First-principles data

Calculations on rutile germanium dioxide (No. 136) with B3LYP yield a computed energy gap of 3.71 eV. Experiment gives GeO2 (P42/mnm) a band gap of 4.68 eV (rutile).